According to HSE06+D3, the aluminum indium bromide AlInBr6 [C2, No. 5] has an energy of mixing from InBr3 and AlBr3 in the C2/m structure of 5.719 meV/atom.